Calculated properties

Compound, Symmetry, System, Functional, Theoretical smallest direct gap [eV]
RaGaAs, "P3m1, no. 156", "(11-20) facet, 10.9 Å film", r2SCAN, 0.494
Cs2Al2P2S, C2/m, "(010) surface, 9.9 Å film", HSE06, 2.368